DFT results

Calculations on the dissociation of adsorbed N2O into adsorbed N2 and O on CH2CHCHCH2-precovered Mo(110) (1.8 CH2CHCHCH2 per nm²) (1.12 nm² cell) with harmonic transition-state theory on optB88-vdW//rev-vdW-DF2 (remark: the same calculation in rev-vdW-DF2 missed its lab check on clean surfaces' barriers; the layer has a lower arrangement that the search missed; the layer rearranges into a higher form than its reference, and a lower one may exist; no saddle, as the path falls straight to the products) yield a common logarithm of the rate constant of the back reaction in s⁻¹ per site, at 300 °C and unit coverages of -15.9 and a log₁₀ of the reaction probability per gas-surface collision at 300 °C, without blocking by the layer of 0.0.

Calculations on the reaction Rh(PF3)* → Rh* + PF3* on Rh(100) with harmonic transition-state theory on r²SCAN+rVV10//rev-vdW-DF2 (remark: the same calculation in rev-vdW-DF2 missed its lab check on barriers; the saddle is mainly another motion than the bond's breaking) yield a common logarithm of the rate constant of the back reaction in s⁻¹ per site, at 300 °C and unit coverages of 11.4.